Crystal, Space group, Case, Functional, Remark, Result
Ga₂AlP₃, "Cm, No. 8", -, DFT-r2SCAN, -, V/N 20.3 Å^3/atom
GeAt₂, "P6₃mc, No. 186", -, r2SCAN+rVV10, -, a-axis length 4.313 Å; length of lattice vector c 14.14 Å; density ρ 7.181 g/cc; average distance from each atom to its closest neighbor 3.082 Å
Zn₃Al₂O₆, "R3m, No. 160", -, vdW-DF3-opt2, -, computed E_gap 1.69 eV
C12H8AuN5O3, C2, -, r2SCAN+D3(BJ), doubtful: it includes the strain energy of another functional's geometry, E_form 0.00 eV/atom
YScO3, Pnma, -2% uniaxial strain along [001], DFT-r2SCAN, -, V/N 12.2 Å^3/atom
CdZnTe₂, "Pna2₁, No. 33", -, bond-order (force field), -, V/N 30.5 Å^3/atom
V₂CSn, "Ama2, No. 40", -, DFT-PBEsol, -, average DOS within approximately ±0.2 eV of the Fermi level 0.866 states/eV per atom
Sn₂GePb, "P6̄m2, No. 187", -, DFT-r2SCAN, -, E_form 0.13 eV/atom